DFT results

Q: What does DFT-PBE give for In2K3Cs9As6 (space group Pm, monoclinic)?
A: The mixing enthalpy with respect to P21/m Cs6InAs3 and P21/m K6InAs3 is 7.667 meV/atom.